Calculated properties

With r2SCAN meta-GGA, we obtain for the H-N pair (Hᵢ–N(O)) in o-HfO₂ in Pca2₁, No. 29 (charge +2, at a 3-fold site of O, C1 symmetry, atom: the defect's N, with 1 H, 1 O and 2 Hf as neighbours) an on-site IFC along the stiffest principal axis (rest of the lattice fixed) of 50.1 eV/Å², a second-largest eigenvalue of the single-atom Hessian (all other atoms frozen) of 27.4 eV/Å² and an on-site force constant along the softest direction (all other atoms fixed) of 19.3 eV/Å².

With r2SCAN meta-GGA, we obtain for the vacancy-Si pair (Vac(As)–Si(Ga)) in zinc-blende AsGa in F4̄3m, No. 216 (charge 0, Cs symmetry, atom: the defect's Si, with 3 As as neighbours) an on-site IFC along the stiffest principal axis (rest of the lattice fixed) of 8.08 eV/Å², a second-largest eigenvalue of the single-atom Hessian (all other atoms frozen) of 7.57 eV/Å² and an on-site force constant along the softest direction (all other atoms fixed) of 6.23 eV/Å².